When Mn dissolved in tetragonal Ti₂N [P4₂/mnm, tetragonal] (Δμi ≤ 0 and vacancy E_f ≥ 0 as the only bounds on the rich limits, no limits from other compounds) is calculated with PBEsol on r2SCAN geometries (remark: the same calculation in r2SCAN missed its lab check), the equilibrium activation energy Q for diffusion via Ti vacancies in the Ti-rich limit, measured from its lowest-energy site is 6.06 eV and the activation energy for Ti-vacancy-mediated diffusion at equilibrium under N-rich conditions, referenced to the most stable site is 3.86 eV.